Relaxed structures from a DFT study of Re on Si's site at the perfect screw dislocation in Si (Fd-3m)

They can include metastable forms and reference structures, such as a clean host or a free molecule. Learned potentials proposed many of the starting structures, and made any amorphous part.

The defect in the dipole's cell (ReSi575, net moment 3 μB), relaxed in r2SCAN:
576
Lattice="20.3435 -18.8596 1.9249 19.8426 18.8596 -1.9245 0 0 15.3992" pbc="T T T"
Si 28.89 9.814 -0.959
Si 13.277 8.98 -0.707
Si 26.658 9.065 -0.742
Si 13.277 6.62 -0.633
Si 15.499 9.777 -0.557
Si 24.407 13.012 -0.577
Si 17.765 5.877 -0.46
Si 24.445 5.915 -0.532
Si 19.971 9.04 -0.493
Si 22.193 9.845 -0.535
Si 15.494 12.135 -0.529
Si 22.184 12.204 -0.484
Si 19.983 6.683 -0.448
Si 17.714 12.935 -0.449
Si 17.797 3.522 -0.317
Si 17.692 15.291 -0.319
Si 19.904 16.104 -0.293
Si 19.834 18.456 -0.052
Si 15.745 0.364 -0.025
Si 39.037 0.384 -0.002
Si 13.578 -0.453 0.051
Si 26.68 -0.379 0.066
Si 5.59 0.439 0.081
Si 24.649 -3.514 0.406
Si 13.508 -2.812 0.361
Si 28.78 0.547 0.393
Si 5.483 2.783 0.358
Si 34.522 3.477 0.39
Si 26.871 -2.708 0.547
Si 32.305 2.664 0.518
Si 11.321 -3.701 0.644
Si 7.716 3.504 0.609
Si 11.307 -6.021 0.718
Si 7.71 5.878 0.703
Si 29.148 -6.681 0.843
Si 30.011 6.677 0.846
Si 30.02 9.035 0.92
Si 9.055 -6.686 1.041
Si 9.926 6.646 1.05
Si 9.926 9.009 0.969
Si 31.359 -5.892 1.163
Si 31.357 -3.517 1.235
Si 27.743 3.697 1.241
Si 27.759 6.014 1.169
Si 12.159 9.762 1.182
Si 25.544 9.852 1.229
Si 14.41 5.849 1.341
Si 25.543 12.217 1.295
Si 6.759 -2.664 1.379
Si 12.21 2.677 1.351
Si 16.634 6.647 1.441
Si 23.327 6.703 1.403
Si 16.622 9.004 1.387
Si 23.319 9.062 1.371
Si 18.844 9.807 1.432
Si 14.376 12.912 1.388
Si 4.538 -3.485 1.5
Si 33.585 -2.796 1.524
Si 25.568 2.79 1.543
Si 14.431 3.489 1.494
Si 21.107 5.902 1.483
Si 18.83 12.163 1.473
Si 21.049 12.968 1.465
Si 10.292 -0.548 1.608
Si 18.921 2.735 1.643
Si 21.133 3.545 1.619
Si 21.018 15.322 1.606
Si 33.508 -0.45 1.827
Si 23.343 -0.385 1.944
Si 2.184 0.414 1.903
Si 12.415 0.354 1.888
Si 18.999 0.385 1.914
Si 25.506 0.433 1.886
Si 35.719 0.362 1.915
Si 16.792 -0.43 1.96
Si 6.67 -0.34 2.029
Si 19.147 -16.125 2.175
Si 21.36 -15.31 2.199
Si 21.282 -3.543 2.215
Si 16.836 -2.784 2.19
Si 21.342 -12.955 2.331
Si 19.088 -6.702 2.34
Si 14.624 -3.588 2.292
Si 23.493 -2.729 2.263
Si 35.658 2.707 2.261
Si 4.355 3.57 2.284
Si 16.879 -12.219 2.372
Si 23.561 -12.153 2.407
Si 16.874 -9.861 2.423
Si 23.563 -9.795 2.44
Si 19.095 -9.058 2.381
Si 14.633 -5.943 2.42
Si 21.307 -5.897 2.352
Si 14.657 -13.021 2.463
Si 25.79 -6.634 2.516
Si 10.157 -2.772 2.513
Si 12.413 -9.089 2.621
Si 25.783 -8.99 2.578
Si 12.418 -6.74 2.63
Si 28.043 -3.499 2.58
Si 31.156 3.499 2.555
Si 28.026 -5.868 2.701
Si 8.813 2.864 2.656
Si 31.152 5.861 2.695
Si 8.708 0.558 2.932
Si 28.787 0.591 2.868
Si 28.892 9.838 2.899
Si 7.934 -5.865 3.033
Si 11.06 5.843 3.042
Si 32.506 -6.746 3.089
Si 28.907 2.9 3.083
Si 26.651 6.743 3.143
Si 26.657 9.093 3.138
Si 7.946 -3.496 3.153
Si 30.258 -2.774 3.18
Si 11.063 3.478 3.184
Si 13.284 6.633 3.228
Si 13.275 8.995 3.158
Si 24.438 5.936 3.331
Si 15.501 9.781 3.298
Si 22.192 9.834 3.313
Si 15.49 12.138 3.329
Si 24.405 12.999 3.261
Si 34.709 -3.592 3.441
Si 17.761 5.868 3.39
Si 19.982 6.674 3.401
Si 19.97 9.032 3.355
Si 22.184 12.193 3.362
Si 17.709 12.941 3.408
Si 36.92 -2.786 3.55
Si 3.385 -2.718 3.483
Si 15.573 2.701 3.479
Si 17.792 3.511 3.534
Si 24.453 3.58 3.461
Si 17.678 15.297 3.545
Si 22.246 2.768 3.57
Si 19.892 16.106 3.568
Si 3.226 -0.379 3.823
Si 36.881 -0.433 3.789
Si 26.77 -0.334 3.765
Si 15.628 0.359 3.842
Si 39.082 0.383 3.839
Si 19.811 18.455 3.844
Si 13.398 -0.457 3.938
Si 20.109 -0.402 3.873
Si 5.396 0.433 3.901
Si 22.295 0.419 3.852
Si 32.523 0.367 3.854
Si 22.487 -16.096 4.098
Si 18.03 -15.344 4.137
Si 17.956 -3.568 4.13
Si 20.167 -2.754 4.111
Si 30.412 -0.556 4.082
Si 24.639 -3.492 4.246
Si 13.498 -2.801 4.212
Si 5.466 2.791 4.21
Si 34.527 3.493 4.247
Si 18.006 -12.988 4.275
Si 24.683 -12.936 4.334
Si 20.226 -12.181 4.266
Si 20.22 -9.824 4.308
Si 15.757 -6.724 4.333
Si 22.438 -6.661 4.301
Si 17.975 -5.923 4.259
Si 13.54 -12.235 4.433
Si 15.759 -9.08 4.364
Si 22.442 -9.021 4.351
Si 24.66 -5.855 4.396
Si 26.858 -2.67 4.36
Si 32.308 2.691 4.379
Si 26.907 -12.157 4.506
Si 13.54 -9.883 4.5
Si 26.908 -9.802 4.518
Si 11.264 -3.522 4.46
Si 7.654 3.679 4.495
Si 11.269 -5.896 4.555
Si 7.666 5.997 4.569
Si 29.144 -6.693 4.687
Si 30.021 6.669 4.684
Si 29.138 -9.051 4.762
Si 9.927 9.015 4.816
Si 30.022 9.029 4.763
Si 9.052 -6.66 4.901
Si 9.92 6.658 4.893
Si 31.396 -6.024 4.999
Si 27.794 5.934 5.019
Si 31.41 -3.705 5.053
Si 27.789 3.577 5.086
Si 12.154 9.771 5.059
Si 25.528 9.882 5.087
Si 6.77 -2.697 5.199
Si 12.219 2.647 5.23
Si 14.41 5.834 5.194
Si 16.625 9 5.237
Si 23.313 9.066 5.228
Si 25.528 12.233 5.154
Si 4.546 -3.503 5.337
Si 14.438 3.471 5.35
Si 21.103 5.904 5.339
Si 16.634 6.641 5.291
Si 23.32 6.707 5.265
Si 18.848 9.804 5.281
Si 18.838 12.162 5.321
Si 14.37 12.916 5.251
Si 21.059 12.97 5.312
Si 33.591 -2.812 5.369
Si 25.582 2.794 5.386
Si 8.689 0.529 5.454
Si 18.922 2.736 5.496
Si 21.133 3.549 5.478
Si 21.032 15.327 5.451
Si 33.665 -0.455 5.696
Si 6.567 -0.373 5.733
Si 25.681 0.449 5.696
Si 16.809 -0.429 5.777
Si 23.467 -0.37 5.784
Si 2.179 0.41 5.813
Si 19.009 0.386 5.764
Si 35.827 0.359 5.772
Si 12.309 0.323 5.881
Si 19.161 -16.127 6.024
Si 21.372 -15.317 6.047
Si 16.838 -2.781 6.035
Si 14.625 -3.589 6.139
Si 21.293 -3.53 6.068
Si 23.508 -2.716 6.117
Si 35.674 2.7 6.104
Si 4.349 3.567 6.142
Si 21.35 -12.961 6.18
Si 16.885 -12.209 6.224
Si 19.1 -9.05 6.234
Si 19.095 -6.693 6.194
Si 21.315 -5.887 6.203
Si 14.664 -13.009 6.321
Si 23.569 -12.16 6.258
Si 16.879 -9.852 6.275
Si 23.562 -9.804 6.289
Si 14.637 -5.943 6.263
Si 12.411 -9.081 6.444
Si 25.789 -9.024 6.42
Si 12.413 -6.724 6.432
Si 25.783 -6.662 6.356
Si 28.001 -3.514 6.389
Si 8.821 2.752 6.362
Si 31.145 3.504 6.414
Si 28.006 -5.88 6.539
Si 10.166 -2.881 6.506
Si 30.402 -0.597 6.549
Si 31.145 5.869 6.546
Si 28.892 9.823 6.744
Si 10.271 -0.576 6.782
Si 7.917 -5.858 6.894
Si 30.244 -2.894 6.884
Si 11.042 5.843 6.885
Si 32.495 -6.735 6.987
Si 7.916 -3.494 7.033
Si 28.917 2.839 6.991
Si 11.031 3.476 7.006
Si 26.652 6.745 6.956
Si 13.279 8.972 7.007
Si 26.655 9.09 6.967
Si 13.277 6.614 7.074
Si 15.5 9.774 7.146
Si 24.409 13.011 7.127
Si 17.766 5.877 7.243
Si 24.448 5.924 7.18
Si 19.973 9.039 7.209
Si 22.194 9.845 7.167
Si 15.495 12.132 7.177
Si 22.186 12.204 7.217
Si 34.683 -3.589 7.306
Si 3.408 -2.722 7.325
Si 15.588 2.707 7.338
Si 24.474 3.565 7.321
Si 19.985 6.683 7.255
Si 17.715 12.934 7.254
Si 36.896 -2.783 7.417
Si 22.264 2.763 7.421
Si 17.799 3.522 7.388
Si 17.689 15.289 7.386
Si 19.902 16.103 7.409
Si 32.385 0.303 7.568
Si 3.363 -0.378 7.682
Si 20.147 -0.396 7.727
Si 26.692 -0.368 7.73
Si 36.82 -0.438 7.711
Si 15.746 0.366 7.681
Si 22.378 0.416 7.706
Si 39.023 0.377 7.725
Si 28.808 0.594 7.716
Si 19.833 18.455 7.66
Si 13.579 -0.451 7.754
Si 5.59 0.438 7.782
Si 22.478 -16.096 7.964
Si 18.038 -15.341 7.984
Si 17.96 -3.558 7.981
Si 20.176 -2.749 7.965
Si 18.011 -12.986 8.123
Si 20.229 -12.181 8.113
Si 17.975 -5.915 8.11
Si 24.644 -3.507 8.094
Si 13.51 -2.81 8.063
Si 5.482 2.783 8.059
Si 34.521 3.466 8.084
Si 24.683 -12.938 8.195
Si 20.222 -9.825 8.157
Si 15.757 -9.075 8.216
Si 22.443 -9.023 8.199
Si 15.754 -6.718 8.186
Si 22.438 -6.665 8.15
Si 24.66 -5.868 8.24
Si 26.865 -2.707 8.224
Si 32.305 2.638 8.192
Si 13.533 -12.218 8.284
Si 13.529 -9.856 8.348
Si 11.323 -3.698 8.345
Si 7.716 3.505 8.309
Si 26.899 -12.14 8.404
Si 26.901 -9.791 8.395
Si 11.31 -6.017 8.419
Si 7.708 5.879 8.403
Si 29.132 -6.694 8.529
Si 30.025 6.68 8.54
Si 29.138 -9.053 8.611
Si 30.027 9.038 8.62
Si 9.056 -6.679 8.744
Si 9.924 6.649 8.749
Si 9.922 9.013 8.668
Si 31.344 -5.921 8.862
Si 31.323 -3.554 8.921
Si 27.77 3.708 8.904
Si 27.775 6.025 8.859
Si 12.153 9.771 8.888
Si 25.545 9.854 8.942
Si 14.41 5.847 9.046
Si 25.544 12.218 9.002
Si 6.761 -2.664 9.079
Si 12.207 2.678 9.051
Si 16.633 6.647 9.141
Si 23.328 6.707 9.111
Si 16.623 9.004 9.088
Si 23.319 9.066 9.075
Si 18.844 9.807 9.132
Si 14.37 12.919 9.087
Si 4.541 -3.486 9.201
Si 33.542 -2.793 9.231
Si 14.429 3.489 9.195
Si 21.109 5.902 9.187
Si 18.833 12.162 9.173
Si 21.052 12.968 9.165
Si 10.29 -0.548 9.305
Si 18.928 2.735 9.346
Si 25.614 2.789 9.253
Si 21.14 3.546 9.326
Si 21.022 15.322 9.304
Si 33.335 -0.464 9.598
Si 35.602 0.337 9.642
Si 2.184 0.413 9.609
Si 12.411 0.355 9.587
Si 19.01 0.386 9.621
Si 16.799 -0.429 9.663
Si 23.508 -0.363 9.698
Si 6.674 -0.34 9.728
Si 25.741 0.442 9.686
Si 19.139 -16.13 9.886
Si 21.354 -15.314 9.905
Si 21.308 -3.529 9.92
Si 16.841 -2.782 9.891
Si 21.337 -12.96 10.034
Si 19.098 -6.696 10.041
Si 14.627 -3.586 9.993
Si 23.531 -2.719 9.978
Si 35.621 2.683 9.973
Si 4.356 3.571 9.985
Si 16.879 -12.222 10.072
Si 23.557 -12.159 10.109
Si 16.877 -9.861 10.123
Si 23.557 -9.802 10.141
Si 19.099 -9.055 10.082
Si 14.637 -5.941 10.121
Si 21.32 -5.888 10.054
Si 29.135 0.627 10.105
Si 14.656 -13.028 10.159
Si 25.774 -6.648 10.212
Si 28.004 -3.541 10.247
Si 10.156 -2.771 10.213
Si 31.181 3.481 10.245
Si 12.418 -9.085 10.322
Si 25.776 -9 10.277
Si 12.421 -6.737 10.331
Si 28.009 -5.898 10.39
Si 8.813 2.866 10.356
Si 31.156 5.849 10.391
Si 8.71 0.56 10.632
Si 28.894 9.83 10.6
Si 7.934 -5.864 10.736
Si 28.93 2.874 10.73
Si 11.058 5.848 10.742
Si 32.494 -6.732 10.798
Si 30.188 -2.677 10.787
Si 26.665 9.072 10.843
Si 7.946 -3.495 10.855
Si 11.062 3.482 10.883
Si 13.282 6.638 10.928
Si 26.668 6.712 10.852
Si 13.273 9.002 10.858
Si 24.446 5.928 11.031
Si 15.5 9.785 10.995
Si 22.191 9.838 11.014
Si 15.489 12.142 11.024
Si 24.405 13.001 10.965
Si 34.692 -3.585 11.139
Si 17.759 5.87 11.089
Si 19.979 6.677 11.1
Si 19.97 9.033 11.055
Si 22.184 12.195 11.063
Si 17.71 12.942 11.104
Si 36.907 -2.784 11.248
Si 3.389 -2.718 11.182
Si 15.571 2.699 11.177
Si 17.788 3.513 11.23
Si 24.474 3.571 11.162
Si 17.683 15.298 11.235
Si 22.263 2.763 11.271
Si 19.895 16.107 11.261
Si 3.235 -0.378 11.521
Si 36.837 -0.432 11.487
Si 15.618 0.357 11.535
Si 39.053 0.38 11.536
Si 19.818 18.457 11.526
Si 13.39 -0.458 11.634
Si 20.137 -0.403 11.566
Si 27.104 -0.389 11.637
Si 32.091 0.22 11.635
Si 5.403 0.435 11.599
Si 22.338 0.413 11.551
Si 22.487 -16.097 11.801
Si 18.002 -15.36 11.842
Si 17.962 -3.569 11.83
Si 20.176 -2.755 11.812
Si 13.495 -2.803 11.911
Si 5.47 2.793 11.91
Si 17.992 -13.002 11.978
Si 24.684 -12.935 12.035
Si 20.214 -12.19 11.968
Si 20.215 -9.831 12.01
Si 15.759 -6.727 12.033
Si 22.44 -6.667 12.004
Si 17.978 -5.924 11.959
Si 24.657 -3.504 11.96
Re 29.763 -0.615 11.956
Si 34.458 3.436 11.954
Si 13.541 -12.244 12.132
Si 15.758 -9.085 12.065
Si 22.438 -9.027 12.052
Si 24.664 -5.865 12.103
Si 26.902 -2.73 12.099
Si 32.218 2.604 12.112
Si 26.909 -12.152 12.206
Si 13.54 -9.89 12.201
Si 26.91 -9.797 12.219
Si 11.261 -3.524 12.16
Si 7.657 3.683 12.195
Si 11.268 -5.899 12.255
Si 7.669 6.003 12.269
Si 29.14 -6.68 12.386
Si 30.02 6.643 12.386
Si 29.14 -9.04 12.461
Si 9.928 9.028 12.517
Si 30.018 9.009 12.461
Si 9.051 -6.665 12.602
Si 9.922 6.669 12.593
Si 31.373 -5.941 12.678
Si 31.38 -3.585 12.714
Si 27.81 5.851 12.717
Si 12.15 9.803 12.746
Si 27.825 3.461 12.817
Si 25.531 9.873 12.785
Si 6.77 -2.695 12.899
Si 12.217 2.648 12.928
Si 14.409 5.834 12.891
Si 16.623 9.002 12.934
Si 23.314 9.065 12.925
Si 25.53 12.227 12.853
Si 14.371 12.925 12.941
Si 4.547 -3.502 13.038
Si 14.437 3.471 13.047
Si 21.101 5.905 13.034
Si 16.632 6.642 12.989
Si 23.32 6.707 12.959
Si 18.846 9.806 12.979
Si 18.837 12.164 13.018
Si 21.058 12.972 13.011
Si 33.581 -2.787 13.065
Si 25.592 2.75 13.081
Si 21.032 15.329 13.148
Si 8.691 0.53 13.155
Si 18.917 2.736 13.189
Si 21.129 3.55 13.168
Si 6.57 -0.372 13.433
Si 33.56 -0.43 13.367
Si 18.992 0.384 13.436
Si 25.734 0.404 13.406
Si 16.797 -0.433 13.462
Si 23.493 -0.387 13.483
Si 2.184 0.413 13.503
Si 35.753 0.358 13.452
Si 12.308 0.324 13.579
Si 19.151 -16.13 13.724
Si 21.365 -15.32 13.746
Si 16.833 -2.785 13.729
Si 14.62 -3.594 13.836
Si 21.295 -3.538 13.77
Si 23.514 -2.73 13.824
Si 35.655 2.697 13.802
Si 4.353 3.57 13.839
Si 21.346 -12.964 13.88
Si 16.859 -12.235 13.926
Si 19.09 -9.062 13.934
Si 19.09 -6.703 13.894
Si 21.311 -5.896 13.905
Si 14.631 -13.051 14.024
Si 23.567 -12.161 13.957
Si 16.866 -9.872 13.976
Si 23.563 -9.805 13.99
Si 14.633 -5.949 13.961
Si 12.406 -9.092 14.143
Si 25.79 -9.024 14.123
Si 12.409 -6.733 14.131
Si 25.789 -6.663 14.065
Si 28.03 -3.526 14.128
Si 8.823 2.753 14.062
Si 31.102 3.478 14.142
Si 10.165 -2.881 14.206
Si 28.016 -5.886 14.257
Si 31.127 5.846 14.26
Si 30.356 -0.472 14.439
Si 10.272 -0.576 14.483
Si 7.917 -5.861 14.593
Si 30.255 -2.81 14.599
Si 11.043 5.846 14.583
Si 26.659 6.712 14.644
Si 32.485 -6.691 14.665
Si 7.915 -3.495 14.733
Si 11.033 3.477 14.705
Si 28.906 2.742 14.793
Si 34.695 -3.581 14.988
Si 3.408 -2.719 15.023
Si 15.586 2.706 15.034
Si 24.463 3.556 15
Si 36.907 -2.781 15.104
Si 22.248 2.759 15.108
Si 32.404 0.336 15.32
Si 3.363 -0.376 15.377
Si 20.097 -0.406 15.395
Si 36.84 -0.431 15.36
Si 22.308 0.407 15.353
Si 22.482 -16.094 15.659
Si 18.024 -15.345 15.68
Si 17.947 -3.566 15.676
Si 20.16 -2.757 15.656
Si 18.004 -12.991 15.822
Si 20.223 -12.185 15.811
Si 17.966 -5.923 15.808
Si 24.686 -12.934 15.894
Si 20.219 -9.83 15.856
Si 15.748 -9.086 15.915
Si 22.44 -9.026 15.899
Si 15.746 -6.727 15.883
Si 22.436 -6.67 15.852
Si 24.659 -5.871 15.946
Si 13.515 -12.236 15.987
Si 13.52 -9.87 16.048
Si 26.903 -12.135 16.105
Si 26.908 -9.785 16.098
Si 29.145 -9.043 16.319
